Computed values

* Ag8Al7BO16 (space group P1): r2SCANh volume 12.2 Å³ per atom
* Ca₃Bi₂O (space group Pbam), (101)-oriented surface: r2SCAN surface energy 0.57 J m⁻²